First-principles data

silver indium selenide (R3̄m, No. 166), nickel at the silver position, 1 out of 7
functional: HSE
remark: doubtful: the moment doesn't fit the electron count, so bands are partly filled on this k-mesh
computed gap between filled and empty levels: 0.000 eV
net spin moment of the cell: 2 μB
largest spin moment on one atom: 1.530 μB

CaGe₂As₂ (R3̄m, No. 166), freestanding sheet, thickness 1 layer
functional: MS-PBEl
computed smallest direct gap: 1.180 eV

HfSSe, neutral hafnium-site vacancy (next to 2 S and 4 Se) in a sheet, 36-atom supercell
functional: LDA
ionization potential: 6.15 eV

MgYPt₂ (P4/mmm, No. 123)
functional: r²SCAN
remark: doubtful: it relaxed to a cell whose proportions differ from the given one's by over 8%
density of states within about 0.2 eV of the Fermi level: 0.336 states/eV per atom
mean Fermi velocity: 8.108 10⁵ m/s
shear modulus (Hill average): 36.20 GPa
Young's modulus (Hill average): 98.98 GPa
elastic constant C11: 147.5 GPa
elastic constant C12: 104.0 GPa